Zr₂CN [C2/c]
functional: DFT-PBE
remark: doubtful: it includes the strain energy of another functional's geometry
energy relative to the Pmmn order: -1.341 meV/atom

HfZrO4 [C2/c]
functional: DFT (LDA)
energy relative to the Pmmn order: -0.419 meV/atom